uncovered (0001) face of cobalt, surface Co atom (bonded to 9 Co, and to O of the adsorbate; 0.1 Å above the adsorbate-free surface's top heavy atom; one of 3 alike) beside intact adsorbed O2, θ = 1.19 nm⁻²; r2SCAN ΔSCF on r2SCAN+rVV10 geometries (remark: at best metastable, as a reacted form is lower; about the mean of a spin-split line); Co 2p3/2 chemical shift referenced to the substrate's own Co 2p3/2 line -0.03 eV; Co 2p3/2 XPS shift due to initial-state effects, measured from the substrate's own peak -0.08 eV; final-state component of the Co 2p3/2 CLS (referenced to the substrate line) 0.05 eV